We ran r2SCAN on SrBa$_{2}$O$_{3}$ in Immm, no. 71 (ε_[010] = +1.5%, uniaxial) and found that its atomic volume is 20.0 Å^3/atom.

We ran MACE-MPA-0 (machine-learned potential) on digallium pentatelluride in I4/m, no. 87 (ε_[100] = +2.25%, uniaxial) and found that its atomic volume is 33.5 Å^3/atom.

When CdBeO$_{2}$ in I-42d, no. 122 (P = 3 GPa) is calculated with SOGGA, the atomic volume is 10.1 Å^3/atom.

When AcCsSeTe in R3m, no. 160 is calculated with r2SCAN, the atomic volume is 42.7 Å^3/atom.